Calculated properties

H2 adsorbed on a full inhibitor layer of acetic acid (bound by AcOH + OH* → C2H3O2* + H2O; 4.1 per nm²) on amorphous TiO2 with 4.1 OH per 100 Å² of surface (A = 1.46 nm² per cell) was studied in transition-state theory on rev-vdW-DF2//r2SCAN+rVV10 (remark: r2SCAN+rVV10 missed its lab check on layers' densities and losses; one patch of a glass that a learned potential made), where its log10 of the rate constant of molecular desorption in s⁻¹ (350 °C) equals 13.0 and its log10 of the rate constant of molecular desorption in s⁻¹ (450 °C) equals 13.0.
Within transition-state theory on r2SCAN+rVV10, (cyclopentadienyl)tris(dimethylamido)hafnium adsorbed on a full inhibitor layer of butanethiol (bound by BuSH → C4H9S* + ½ H2; 5.7 per nm²), less one molecule per cell, on pristine Ru(0001) (A = 1.57 nm² per cell) (remark: not checked against measurements; with estimated vibrations) is found to have a log10 of the rate constant of molecular desorption in s⁻¹ (150 °C) of 11.6.
Within transition-state theory on HSE06-D3(BJ)//r2SCAN+rVV10, Si2Cl6 adsorbed on a full inhibitor layer of (dimethylamino)trimethylsilane (bound by SiMe3(NMe2) + H* → SiC3H9* + C2H7N; 2.8 per nm²), less one molecule per cell, on amorphous SiO2 with 4.1 OH per 100 Å² of surface (A = 1.45 nm² per cell) (remark: not checked against measurements; one patch of a glass that a learned potential made; the slab has a lower form; with estimated vibrations) is found to have a log10 of the rate constant of molecular desorption in s⁻¹ (250 °C) of 11.6 and a log10 of the rate constant of molecular desorption in s⁻¹ (400 °C) of 12.8.
Within transition-state theory on optB88-vdW//r2SCAN+rVV10, tricarbonyl(1,3-cyclohexadiene)ruthenium adsorbed on a full inhibitor layer of pyridine (bound by pyridine → C5H4N* + ½ H2; 4.5 per nm²), less one molecule per cell, on TiN (100), bare (A = 1.78 nm² per cell) (remark: not checked against measurements; with estimated vibrations) is found to have a log10 of the rate constant of molecular desorption in s⁻¹ (150 °C) of 11.3 and a log10 of the rate constant of molecular desorption in s⁻¹ (250 °C) of 12.6.
Within transition-state theory on ωB97M-V//r2SCAN+rVV10, butanethiol adsorbed on Si(110) at 1 ML H coverage (one H on every top-layer Si) (A = 1.25 nm² per cell) (remark: not checked against measurements) is found to have a log10 of the rate constant of molecular desorption in s⁻¹ (150 °C) of 12.2.
Within transition-state theory on rev-vdW-DF2//r2SCAN+rVV10, tetrakis(dimethylamido)hafnium adsorbed on a full inhibitor layer of 1-hexyne (bound by BuCCH → C6H9* + ½ H2; 6.1 per nm²), less one molecule per cell, on pristine Cu(111) (A = 1.48 nm² per cell) (remark: not checked against measurements; the reference layer relaxed to a lower form; with estimated vibrations) is found to have a log10 of the rate constant of molecular desorption in s⁻¹ (150 °C) of 12.0.
Within transition-state theory on optB88-vdW//r2SCAN+rVV10, tetrakis(dimethylamido)hafnium adsorbed on a full inhibitor layer of acetic acid (bound by AcOH → C2H3O2* + ½ H2; 6.8 per nm²), less one molecule per cell, on pristine Co(0001) (A = 1.47 nm² per cell) (remark: not checked against measurements; the inhibitors move aside, over an unknown barrier; with estimated vibrations) is found to have a log10 of the rate constant of molecular desorption in s⁻¹ (150 °C) of 8.6, a log10 of the rate constant of molecular desorption in s⁻¹ (250 °C) of 10.6 and a log10 of the rate constant of molecular desorption in s⁻¹ (350 °C) of 12.0.
Tetrakis(dimethylamido)hafnium adsorbed on a full inhibitor layer of aniline (bound by aniline + OH* → C6H6N* + H2O; 4.5 per nm²) on amorphous Al2O3 with 7.2 OH per 100 Å² of surface (A = 1.11 nm² per cell) was studied in transition-state theory on r2SCAN+rVV10 (remark: not checked against measurements; one patch of a glass that a learned potential made; the slab has a lower form; with estimated vibrations), where its log10 of the rate constant of molecular desorption in s⁻¹ (150 °C) equals 11.9.
Within transition-state theory on rev-vdW-DF2//r2SCAN+rVV10, (cyclopentadienyl)tris(dimethylamido)hafnium adsorbed on a full inhibitor layer of trichloro(propyl)silane (bound by Si(nPr)Cl3 + H* → SiC3H7Cl2* + HCl; 2.5 per nm²) on amorphous HfO2 with 6.7 OH per nm² (1.19 nm² cell) (remark: not checked against measurements; one patch of a glass that a learned potential made; with estimated vibrations) is found to have a log10 of the rate constant of molecular desorption in s⁻¹ (150 °C) of 11.7.
Within transition-state theory on HSE06-D3(BJ)//r2SCAN+rVV10, H2 adsorbed on Cu2O(100) with 5.6 bridging OH per nm² (a model of copper's native oxide), carrying the product of Ru(EtCp)2 → C14H17Ru* + H* (by C-H scission, and then H2O leaves to the gas, taking the surface's OH with it) (A = 1.43 nm² per cell) (remark: not checked against measurements; the precursor's own reaction is doubtful; the reference surface relaxed to a lower form) is found to have a log10 of the rate constant of molecular desorption in s⁻¹ (150 °C) of 12.7, a log10 of the rate constant of molecular desorption in s⁻¹ (250 °C) of 12.8, a log10 of the rate constant of molecular desorption in s⁻¹ (350 °C) of 12.8 and a log10 of the rate constant of molecular desorption in s⁻¹ (450 °C) of 12.8.
Within transition-state theory on rev-vdW-DF2//r2SCAN+rVV10, tetrakis(dimethylamido)hafnium adsorbed on a full inhibitor layer of aniline (bound by aniline + OH* → C6H6N* + H2O; 4.3 per nm²) on amorphous InGaZnO4 with 6.9 OH per 100 Å² of surface (A = 1.16 nm² per cell) (remark: not checked against measurements; one patch of a glass that a learned potential made; the slab has a lower form; with estimated vibrations) is found to have a log10 of the rate constant of molecular desorption in s⁻¹ (150 °C) of 12.1.
H2 adsorbed on amorphous MoO3 with an OH density of 4.1 nm⁻², as a model of native Mo oxide (A = 1.46 nm² per cell) was studied in transition-state theory on ωB97M-V//r2SCAN+rVV10 (remark: not checked against measurements; one patch of a glass that a learned potential made), where its log10 of the rate constant of molecular desorption in s⁻¹ (350 °C) equals 13.1 and its log10 of the rate constant of molecular desorption in s⁻¹ (450 °C) equals 13.1.
Within transition-state theory on HSE06-D3(BJ)//r2SCAN+rVV10, tricarbonyl(trimethylenemethane)ruthenium adsorbed on a full inhibitor layer of benzoic acid (bound by PhCOOH + NH2* → C7H5O2* + NH3; 4.3 per nm²) on non-crystalline Si3N4 with 4.3 surface NH2 and 4.3 surface NH per square nanometer (A = 1.16 nm² per cell) (remark: not checked against measurements; one patch of a glass that a learned potential made; the slab has a lower form; with estimated vibrations) is found to have a log10 of the rate constant of molecular desorption in s⁻¹ (150 °C) of 12.5.
Dicarbonyl(methylcyclopentadienyl)(nitrosyl)molybdenum adsorbed on a full inhibitor layer of acetylacetone (enol) (bound by Hacac → C5H7O2* + ½ H2; 3.3 per nm²) on pristine Mo(110) (A = 1.54 nm² per cell) was studied in transition-state theory on rev-vdW-DF2//r2SCAN+rVV10 (remark: not checked against measurements; with estimated vibrations), where its log10 of the rate constant of molecular desorption in s⁻¹ (150 °C) equals 12.7.
Within transition-state theory on optB88-vdW//r2SCAN+rVV10, AsH3 adsorbed on Si0.5Ge0.5(100)-(2×1) with the dangling bond of each dimer atom saturated by one H (A = 1.22 nm² per cell) (remark: not checked against measurements; one random arrangement of the alloy) is found to have a log10 of the rate constant of molecular desorption in s⁻¹ (150 °C) of 12.4, a log10 of the rate constant of molecular desorption in s⁻¹ (250 °C) of 12.8, a log10 of the rate constant of molecular desorption in s⁻¹ (350 °C) of 13.0 and a log10 of the rate constant of molecular desorption in s⁻¹ (450 °C) of 13.2.
Within transition-state theory on r2SCAN+rVV10, Mo(CO)6 adsorbed on a full inhibitor layer of acetylacetone (enol) (bound by Hacac → C5H7O2* + ½ H2; 2.7 per nm²) on pristine W(110) (A = 1.48 nm² per cell) (remark: not checked against measurements; with estimated vibrations) is found to have a log10 of the rate constant of molecular desorption in s⁻¹ (150 °C) of 12.6.
Within transition-state theory on ωB97M-V//r2SCAN+rVV10, tetrakis(dimethylamido)hafnium adsorbed on a full inhibitor layer of trimethoxy(propyl)silane (bound by Si(nPr)(OMe)3 + H* → SiC5H13O2* + CH4O; 2.3 per nm²) on hydroxylated monoclinic ZrO2 (-111) surface with a bridging OH density of 4.5 nm⁻² (A = 1.33 nm² per cell) (remark: not checked against measurements; with estimated vibrations) is found to have a log10 of the rate constant of molecular desorption in s⁻¹ (150 °C) of 11.6 and a log10 of the rate constant of molecular desorption in s⁻¹ (250 °C) of 13.0.